DFT results

Q: What does optPBE-vdW give for a neutral B-on-Al antisite defect (B_Al) in AlBN2 [R3m, No. 160] (52-atom cell, from the pure elements)?
A: The formation energy E_f is 0.25 eV.

Q: What does r²SCAN+rVV10 give for a neutral Zr-on-Hf antisite defect (Zr_Hf) (site 1 of 2) in ordered Hf0.5Zr0.25Ti0.25S2 [P3m1, No. 156] (36-atom cell, from the pure elements)?
A: The formation energy E_f is 0.04 eV.

Task: estimate the DFT-PBEsol result for the neutral Y vacancy (V_Y) (16-fold site) in yttrium rhodium phosphide Y2Rh5P2 [P4/mmm, No. 123] (36-atom cell, from the pure elements).
Answer: formation energy E_f 5.05 eV

Q: What does PET-OMAD-S (machine-learned potential) give for the neutral Al vacancy (V_Al) in LaInAl intermetallic [P-6m2, No. 187] (36-atom cell, from the pure elements) (remark: doubtful: the cell's symmetry or starting geometry may have kept it from a lower structure)?
A: The formation energy E_f is 0.03 eV.

Task: estimate the DFT-PBEsol result for the neutral Li vacancy (V_Li) (site 1 of 6) in lithium tantalum oxide Li3TaO4 [P2/c, No. 13] (48-atom cell, from the pure elements).
Answer: formation energy E_f 5.02 eV

Task: estimate the DFT-HSE06 result for a neutral Te vacancy (next to 2 Cd and 2 Hg) in CdHg2SeTe2 [Imm2] (30-atom cell, from the pure elements) (remark: doubtful: it includes the strain energy of another functional's geometry).
Answer: formation energy E_f 1.99 eV

Task: estimate the DFT-r2SCAN result for the neutral Cr vacancy (V_Cr) (site 1 of 2) in Nb5Cr4Al intermetallic [P4/mmm, No. 123] (40-atom cell, from the pure elements).
Answer: formation energy E_f 1.83 eV

Q: What does r²SCAN+rVV10 give for the neutral Pb vacancy (V_Pb) (site 1 of 5) in Pb5SnS5Te [Cm, No. 8] (36-atom cell, from the pure elements)?
A: The formation energy E_f is 2.13 eV.

Q: What does DFT-r2SCAN give for a neutral Ga-on-Hf antisite in Hf3Rh2NiGa3 [P31m] (27-atom cell, from the pure elements)?
A: The formation energy E_f is 1.57 eV.

Task: estimate the DFT-r2SCAN result for the neutral Ga vacancy (V_Ga) (site 2 of 3) in Ga6PAs5 [P-4m2, No. 115] (24-atom cell, from the pure elements).
Answer: formation energy E_f 3.77 eV

Q: What does DFT (LDA) give for the neutral Ir vacancy (V_Ir) (11-fold site) in Mg2Ta2Ir3 intermetallic [R-3m, No. 166] (28-atom cell, from the pure elements) (remark: doubtful: it includes the strain energy of another functional's geometry)?
A: The formation energy E_f is 3.42 eV.

Q: What does DFT-HSE06 give for the neutral I vacancy (V_I) in Ac3O4I [P4/mmm, No. 123] (32-atom cell, from the pure elements) (remark: doubtful: it includes the strain energy of another functional's geometry)?
A: The formation energy E_f is 3.76 eV.

Task: estimate the rev-vdW-DF2 result for a neutral La vacancy (site 1 of 2) in La2ScZrAs4 [P2/m] (32-atom cell, from the pure elements) (remark: doubtful: it includes the strain energy of another functional's geometry).
Answer: formation energy E_f 4.40 eV

Task: estimate the TM result for the neutral Sb vacancy (V_Sb) in Ga6PAs3Sb2 [C222, No. 21] (24-atom cell, from the pure elements) (remark: doubtful: it includes the strain energy of another functional's geometry).
Answer: formation energy E_f 2.79 eV

Task: estimate the rVV10 result for the neutral Se vacancy (V_Se) (site 2 of 3) in ordered GaSe0.75S0.25 [Pmn2_1, No. 31] (32-atom cell, from the pure elements).
Answer: formation energy E_f 2.58 eV

Q: What does DFT-r2SCAN give for the neutral Nb vacancy (V_Nb) in Nb2IrCo3 intermetallic [P6_3/mmc, No. 194] (36-atom cell, from the pure elements) (remark: doubtful: the cells may be in different spin or electronic states, so their differences needn't come from the stated change)?
A: The formation energy E_f is 1.22 eV.

Q: What does DFT-HSE06 give for the neutral N vacancy (V_N) in barium zinc nitride Ba4Zn4N [I4/mmm, No. 139] (36-atom cell, from the pure elements) (remark: doubtful: it includes the strain energy of another functional's geometry)?
A: The formation energy E_f is 0.84 eV.

Q: What does r²SCAN+rVV10 give for a neutral C vacancy (site 1 of 5) in Nb2Si3C5 [P3m1] (40-atom cell, from the pure elements)?
A: The formation energy E_f is 2.40 eV.

Q: What does BEEF-vdW give for a neutral Pd-on-Mg antisite defect (Pd_Mg) in MgPd2Ga intermetallic [Fm-3m, No. 225] (32-atom cell, from the pure elements)?
A: The formation energy E_f is 0.81 eV.

Q: What does TM give for neutral B in an interstitial position (B_i) in Sc2GeSe [R-3m, No. 166] (28-atom cell, from the pure elements) (remark: doubtful: it includes the strain energy of another functional's geometry)?
A: The formation energy E_f is 0.74 eV.

Q: What does DFT-PBEsol give for the neutral C vacancy (V_C) (site 2 of 2) in Zr8Ge2C3N3 [P-3m1, No. 164] (48-atom cell, from the pure elements)?
A: The formation energy E_f is 2.32 eV.

Task: estimate the MS-B86bl result for the neutral W vacancy (V_W) in zirconium tungsten silicide Zr2WSi2 [P4/mbm, No. 127] (30-atom cell, from the pure elements) (remark: doubtful: it includes the strain energy of another functional's geometry).
Answer: formation energy E_f 2.09 eV

Q: What does rev-vdW-DF2 give for a neutral Pt-on-Al antisite (site 4 of 4) in TiWPt2Al4 [Pmm2] (32-atom cell, from the pure elements) (remark: doubtful: it includes the strain energy of another functional's geometry)?
A: The formation energy E_f is 0.48 eV.

Q: What does DFT-r2SCAN give for a neutral Al vacancy (next to 6 Al and 6 Mo) in Nb3Mo3Al2C4 [P3m1] (48-atom cell, from the pure elements)?
A: The formation energy E_f is 1.75 eV.